When Sr2YbSbO6 [P21/c] is calculated with r2SCAN, the ⟨V_Bader⟩(Sr) is 16.5 Å³, the ⟨V_Bader⟩(Yb) is 11.7 Å³, the ⟨V_Bader⟩(Sb) is 8.8 Å³ and the ⟨V_Bader⟩(O) is 14.1 Å³.